Calculated properties

We ran SevenNet-l3i5 (machine-learned potential) on TiNbN2 (space group P3m1) and found that its G_VRH is 39.74 GPa, its VRH-averaged elastic modulus E is 111.9 GPa, its C11 is 253.8 GPa, its C12 is 168.7 GPa, its C13 is 180.8 GPa and its C33 is 247.4 GPa. We ran PET-MAD-S 1.6+D3(BJ) (machine-learned potential) on ordered Sb2Se1.5S1.5 (space group C2/m) and found that its G_VRH is 19.98 GPa, its VRH-averaged elastic modulus E is 50.59 GPa, its highest Γ-point phonon frequency of the simulation cell is 262.2 cm^-1 and its Poisson's ratio (Hill) is 0.266.